| compound | symmetry | case | expt. | theory | calculated band gap [eV] |
|---|---|---|---|---|---|
| Ag2 Ga1 Li1 | Fm-3m, No. 225 | - | - | PBEsol+D3(BJ) | 0.0 |
| w-BN | P6$_{3}$mc, No. 186 | - | BN (h-BN, P63/mmc): band gap = 5.9 eV (approximate) | PBE0 | 7.3 |
| ScIn2GaO6 | R3 | -3% biaxial strain in the (10-10) plane | - | GGA-PBEsol | 2.4 |
| 4H-SiC | P63mc | +1% biaxial strain in the (10-10) plane, other dimensions held | unstrained SiC (4H, P63mc): band gap = 3.2 eV (indirect) | GGA-PBE | 2.1 |